Computed values

r2SCAN+rVV10 gives the etch step (*Ge)2(*GeH)Ge(SH) + HF(g) → (*Ge)2GeF(SH) + *GeH2 (HF breaking the Ge-Ge dimer bond) on Ge(100)-(2×1):H,SH in which every dimer carries one SH and one H and every SH sits on the same side of the row (Ge site with initial Ge–S 2.26 Å and Ge–Ge 2.45/2.46/2.50 Å, 1.28 nm² cell) (remark: not checked against measurements) a binding energy of the reactant on the surface before reaction (negative if bound) of -0.50 eV and a reaction energy from the separated reactants to the product of -0.42 eV.
rev-vdW-DF2//r2SCAN+rVV10 gives the etch step (*Si)2(*SiCl)SnCl + Cl2(g) → (*Si)2SnCl2 + *SiCl2 (Cl2 breaking the Sn-Si dimer bond; Sn in place of the reacting Si atom) on silicon (100) surface in the 2×1 reconstruction with one chlorine atom at each end of every dimer (1.18 nm² supercell) (remark: not checked against measurements) an initial-state adsorption energy E_ad (negative for binding) of -0.25 eV and a reaction energy from separated reactants to product at the most favorable site found of -1.89 eV.
r2SCAN+rVV10 predicts that the ligand transfer F* + Si(CH3)4 → CH3* + SiF(CH3)3, which hands CH3 to the added Ga atom (originally bonded to 6 F) on (01-12) GaF3 with one additional GaF3 unit (surface unit cell of 2.01 nm²) (remark: not checked against measurements) has a binding energy of the reactant on the surface before reaction (negative if bound) of -1.07 eV and a reaction energy from the separated reactants to the separated products, in the surface's lowest form found of -1.14 eV.
r2SCAN+rVV10 predicts that the ligand transfer F* + HCl → Cl* + HF, which hands Cl to a top Ca atom (originally bonded to 7 F) on CaF2(111) facet (surface unit cell of 1.52 nm²) (remark: not checked against measurements) has a binding energy of the reactant on the surface before reaction (negative if bound) of -0.45 eV, a reaction energy at infinite separation of both reactants and products of -0.19 eV, a reaction energy with products still adsorbed, relative to the separated reactants of -0.65 eV and a product desorption energy of 0.46 eV.
HSE06-D3(BJ)//r2SCAN+rVV10 predicts that the etch step CHF3(g) → CHF2 (on 1 As) + F (on 1 Ga) (CHF3 breaking its C-F bond) on clean (110) facet of GaAs (1.35 nm² supercell) (remark: not checked against measurements) has an initial-state adsorption energy E_ad (negative for binding) of -0.27 eV and a reaction energy from separated reactants to product of -0.56 eV.
rev-vdW-DF2//r2SCAN+rVV10 predicts that the reaction O-H* + BEt3 → O-BEt2* + C2H6 (first ligand exchange) on hydroxylated Al2O3(0001) of the α phase, with 15.3 bridging OH groups per nm² (1.37 nm² surface cell) (remark: not checked against measurements) has a reactant E_ad (negative for exothermic adsorption) of -0.70 eV and an E(separated products) − E(separated reactants) at the best site found of -1.26 eV.
HSE06-D3(BJ)//r2SCAN+rVV10 with a ωB97M-V cluster correction predicts that the reaction O-WF5* + Me2NNH2 → O-WF4(NHNMe2)* + HF (co-reactant's ligand exchange; following O-H* + WF6 → O-WF5* + HF; the grafted W is bonded to one O of the surface) on (101) face of α-cristobalite (SiO2) bearing 4.9 single silanols (≡Si–OH) per square nanometre (1.63 nm² surface cell) (remark: not checked against measurements) has a reactant E_ad (negative for exothermic adsorption) of -1.16 eV, an energy of reaction ΔE_r (reactants and products both separated) of -0.22 eV, a relative energy of the adsorbed product state before desorption (separated reactants = 0) of -0.67 eV and a desorption energy of the gas-phase product of 0.45 eV.
r2SCAN+rVV10 gives the ligand transfer F* + HCOOH → HCOO* + HF, which hands HCOO to a top Hf atom (originally bonded to 6 F) on HfF4(100) facet (surface unit cell of 1.52 nm²) (remark: not checked against measurements) a binding energy of the reactant on the surface before reaction (negative if bound) of -1.72 eV, a reaction energy with products still adsorbed, relative to the separated reactants of -1.19 eV and a reaction energy from the separated reactants to the separated products, in the surface's lowest form found of -0.53 eV.
ωB97M-V//r2SCAN+rVV10 predicts that the ligand transfer F* + AlCl(CH3)2 → CH3* + AlFCl(CH3), which hands CH3 to a top Al atom (originally bonded to 5 F) on α-AlF3(11-20) (1.39 nm² cell) (remark: not checked against measurements) has a binding energy of the reactant on the surface before reaction (negative if bound) of -2.29 eV, a reaction energy at infinite separation of both reactants and products of -0.17 eV, a reaction energy with products still adsorbed, relative to the separated reactants of -2.55 eV and a product desorption energy of 2.37 eV.
rev-vdW-DF2//r2SCAN+rVV10 gives the reaction Zn(C2H5)2(g) → ZnC2H5* + C2H5* (dissociative adsorption; ZnC2H5 goes to the N rest atom and C2H5 to the Al adatom) at an adatom and the nearest rest atom (bare Al and bare N) on clean AlN(000-1) with a 2×2 Al-adatom reconstruction (surface cell area 1.00 nm²) (remark: not checked against measurements) a pre-reaction adsorption energy, negative when bound of -1.96 eV and a reaction energy relative to the separated reactants of -3.18 eV.
r2SCAN+rVV10 gives the reaction N-H* + As(NMe2)3 → N-As(NMe2)2* + HNMe2 (first ligand exchange) on β-Si3N4(0001) with 6.0 NH2 and 6.0 NH per nm² (1.50 nm² cell) (remark: not checked against measurements) a reactant E_ad (negative for exothermic adsorption) of -0.65 eV, an energy of reaction ΔE_r (reactants and products both separated) of -0.48 eV and a relative energy of the adsorbed product state before desorption (separated reactants = 0) of 0.54 eV.
RPBE//r2SCAN+rVV10 gives the etch step CF3I(g) → CF3 (on 1 In) + I (on 1 P) (CF3I breaking its C-I bond) on clean InP(110) slab (surface unit cell of 1.47 nm²) (remark: not checked against measurements) a binding energy of the reactant on the surface before reaction (negative if bound) of -0.02 eV and a reaction energy from the separated reactants to the product of 0.12 eV.
ωB97M-V//r2SCAN+rVV10 gives the etch step CH2F2(g) → CH2F (on 1 P) + F (on 1 Ga) (CH2F2 breaking its C-F bond) on clean GaP(110) slab (surface unit cell of 1.25 nm²) (remark: not checked against measurements) a binding energy of the reactant on the surface before reaction (negative if bound) of -0.42 eV and a reaction energy from the separated reactants to the product of -1.27 eV.
rev-vdW-DF2//r2SCAN+rVV10 predicts that the ligand transfer F* + Zn(CH3)2 → CH3* + ZnF(CH3), which hands CH3 to a top Al atom (originally bonded to 4 F and 2 O) on non-crystalline AlOF (surface unit cell of 1.39 nm²) (remark: not checked against measurements; one site of one small amorphous model; the starting site has a lower form) has a binding energy of the reactant on the surface before reaction (negative if bound) of -0.40 eV, a reaction energy at infinite separation of both reactants and products of 1.16 eV, a reaction energy with products still adsorbed, relative to the separated reactants of -0.09 eV and a product desorption energy of 1.25 eV.
r2SCAN+rVV10 gives the ligand transfer Cl* + HCOOH → HCOO* + HCl, which hands HCOO to a top La atom (originally bonded to 8 Cl) on LaCl3(10-10) facet (surface unit cell of 1.96 nm²) (remark: not checked against measurements) a binding energy of the reactant on the surface before reaction (negative if bound) of -1.12 eV, a reaction energy at infinite separation of both reactants and products of -0.33 eV, a reaction energy with products still adsorbed, relative to the separated reactants of -0.54 eV and a product desorption energy of 0.22 eV.
HSE06-D3(BJ)//r2SCAN+rVV10 gives the etch step SF6(g) → 2 F (each on 2 Hf) + SF4 (on 1 O), with the surface's O-Hf formed, and Hf-O parted (SF6 breaking its S-F bond) on clean (001)-oriented slab of monoclinic HfO2 (surface unit cell of 1.06 nm²) (remark: not checked against measurements; the surface is metastable, as it has a lower form) a binding energy of the reactant on the surface before reaction (negative if bound) of -0.34 eV and a reaction energy from the separated reactants to the product of -3.54 eV.